compound; symmetry; case; method; result
In5GaAsPSb4; Cm, no. 8; uniaxial strain ∥ [100]: +1%; BEEF-vdW; volume 33 Å³ per atom
HfNiSi2; P4/nmm, no. 129; -; HSE06; formation energy -0.6 eV per atom